- KScCr2O8 (C2/m): r²SCAN static dielectric constant 9.2
- trigonal K2MgSnI6 (#149): r2SCAN+rVV10 static dielectric constant 9.1
- orthorhombic Hg(SCN)Cl (#62): r2SCAN+D4 static dielectric constant 9.5
- rhombohedral KScSe2 (#166): r²SCAN static dielectric constant 13.5
- K4OBr2 (I4/mmm): r2SCAN+rVV10 static dielectric constant 7.8
- monoclinic Sn2(SO4)F2 (#15): r2SCAN+rVV10 static dielectric constant 17.4
- orthorhombic MgBe4S5 (#36): r²SCAN static dielectric constant 7.3
- cubic BaBrCl (#216): r2SCAN+rVV10 static dielectric constant 7.1
- orthorhombic KZnScSe3 (#63): r2SCAN+rVV10 static dielectric constant 13.7
- monoclinic Ca2InNbO6 (#14): r²SCAN static dielectric constant 26.7 [experiment: Ca(In0.5Nb0.5)O3 (alloy, perovskite): static permittivity 30 (ceramic, microwave frequency)]
- orthorhombic GaAlF6 (#74): r2SCAN+rVV10 static dielectric constant 3.9
- monoclinic ThTiO4 (#14): r²SCAN static dielectric constant 37.0
- orthorhombic AlOI (#59): r2SCAN+D4 static dielectric constant 11.3
- hexagonal SrThN2 (#194): r2SCAN+rVV10 static dielectric constant 38.1
- HgIn2O4 (Fd-3m): r²SCAN static dielectric constant 16.1
- RbTiF5 (Pmmn): r²SCAN static dielectric constant 19.0